Simulation summary

According to harmonic transition-state theory on optB88-vdW//rev-vdW-DF2, HCHO* → HCO* + H* on Ru(0001) with 2.9 trimethylenemethane units per nm² preadsorbed (1.02 nm² cell, tmm: trimethylenemethane) (remark: the same calculation in rev-vdW-DF2 missed its lab check on clean surfaces' barriers) has a log10 of the forward rate constant in s⁻¹ (200 °C) of 11.6, a log10 of the forward rate constant in s⁻¹ (300 °C) of 11.9 and a log10 of the forward rate constant in s⁻¹ (400 °C) of 12.1.

At the harmonic transition-state theory on r2SCAN+rVV10//rev-vdW-DF2 level, the splitting of surface-bound HCHO into surface-bound HCO and H on the iridium (111) surface already carrying 1.9 cyclopentadienyl ligands per square nanometer (1.61 nm² cell) (remark: the same calculation in rev-vdW-DF2 missed its lab check on clean surfaces' barriers; the layer has a lower arrangement that the search missed; the saddle is mainly another motion than the bond's breaking) shows a log10 of the forward rate constant in s⁻¹ (200 °C) of 11.7, a log10 of the forward rate constant in s⁻¹ (300 °C) of 11.9, a log10 of the forward rate constant in s⁻¹ (400 °C) of 12.1 and a log10 of the backward rate constant in s⁻¹ (300 °C, per site at unit coverages) of 4.7.

At the harmonic transition-state theory on RPBE//rev-vdW-DF2 level, the surface step Hhfac(a) → hfac(a) + H(a) on a Rh(100) slab (Hhfac: hexafluoroacetylacetone (enol), hfac: hexafluoroacetylacetonate) shows a log10 of the forward rate constant in s⁻¹ (200 °C) of 5.5, a log10 of the forward rate constant in s⁻¹ (300 °C) of 7.0, a log10 of the forward rate constant in s⁻¹ (400 °C) of 8.0, a log10 of the backward rate constant in s⁻¹ (300 °C, per site at unit coverages) of 5.0 and a log10 of the reaction probability per collision from the gas (300 °C) of -8.8.

According to harmonic transition-state theory on r2SCAN+rVV10//rev-vdW-DF2, the reaction MoCp(CO)2(NO)* → Mo(cyclo[CCHCHCHCH])(CO)2(NO)* + H* on Mo(321) precovered with 6.6 CO per nm² (1.67 nm² cell) (remark: the same calculation in rev-vdW-DF2 missed its lab check on clean surfaces' barriers; may be too fast, as any rise to the separated fragments isn't counted) has a log10 of the forward rate constant in s⁻¹ (200 °C) of -6.4, a log10 of the forward rate constant in s⁻¹ (300 °C) of -3.1, a log10 of the forward rate constant in s⁻¹ (400 °C) of -0.7 and a log10 of the reaction probability per collision from the gas (300 °C, if the layer doesn't block it) of 0.0.